| Formula | Symmetry | System | Theory | Remark | Net spin moment of the cell [μB] | Largest spin moment on one atom [μB] |
|---|---|---|---|---|---|---|
| Sr2MgB2S6 | C2/m | P substituting for S (3-fold site), 1 in 18 | PBEsol | - | 1 | 0.166 |
| Sn₂ZnMgO₆ | R3 | Bi dopant on a Sn site (site 2 of 2), 1-in-8 replacement | PBE | - | 0.926 | 0.161 |
| cubic TiSrO₃ | - | N dopant on an O site, 1-in-24 replacement | PBEsol | - | 1 | 0.431 |
| WZ AlAs | - | neutral missing As atom, 72-atom simulation cell | r2SCAN+D4 | doubtful | 0.500 | 0.040 |
| wurtzite CdS | - | Sb dopant on a S site, 1-in-18 replacement | RPBE | - | 1 | 0.468 |
| alpha-Al₂O₃ | - | neutral missing Al atom, 40-atom simulation cell | LAK | - | 3 | 0.437 |
| RhF3 | R-3c | O substituting for F, 16.7% O | r2SCAN | - | 1 | 0.451 |
| beta-NaFeO2-type MgSiN₂ | - | C dopant on a N site (site 1 of 2), 1-in-16 replacement | LDA | - | 1 | 0.575 |
| Al₂GaInN₄ | Pm | neutral missing N atom (site 3 of 4), 32-atom simulation cell | PBE | doubtful | 0.260 | 0.082 |
| Al₅P₂As₂Sb | Imm2 | neutral Sb self-interstitial, 30-atom simulation cell | PBEsol | doubtful | 0.189 | 0.015 |
| wurtzite AlN | P63mc | neutral N vacancy, 36-atom cell | PBE | - | 0.998 | 0.041 |
| rock-salt LiH | - | Ni dopant on a Li site, x_Ni = 3.7% | r2SCAN | - | 1 | 0.774 |
| ZnGaInO₄ | R3m | Cd dopant on a Ga site, 1-in-4 replacement | optB88-vdW | - | 0.917 | 0.187 |
| GaIn₂N₃ | P3m1 | neutral missing In atom (site 1 of 4), 36-atom simulation cell | PBEsol | doubtful: the moment doesn't fit the electron count, so bands are partly filled on this k-mesh | 2.76 | 0.462 |
| InScCdO₄ | R3m | neutral missing In atom, 28-atom simulation cell | PBE | - | 3 | 0.474 |
| BiSb₃Se₃Te₃ | - | neutral Se-on-Sb antisite (next to 1 Se and 5 Te) in a sheet, 20-atom simulation cell | PBEsol+D3(BJ) | doubtful | 0.320 | 0.102 |